First-principles data

1. Ni<sub>2</sub>W (Immm, no. 71), -1% (001) biaxial strain: SevenNet-0 (machine-learned potential) lowest optical phonon at the zone centre (negative if imaginary) 139.6 cm⁻¹